Simulation summary

r²SCAN predicts that S on O's site next to Y on Hf's site in monoclinic HfO2 (P21/c) (charge -1, on the O site with 3 Hf at 2.04 to 2.14 Å) has a Bader partial charge q on one oxygen atom lying 2.2 Å from the defect center of -1.36 e, a mean Bader charge per atom for 2 O atoms lying 2.3 Å from the defect center of -1.33 e, a Bader partial charge q on one oxygen atom lying 2.7 Å from the defect center of -1.32 e, a Bader partial charge q on one hafnium atom lying 2.7 Å from the defect center of 2.54 e, a Bader partial charge q on one hafnium atom lying 2.8 Å from the defect center of 2.54 e and a Bader partial charge q on one oxygen atom lying 3.0 Å from the defect center of -1.29 e.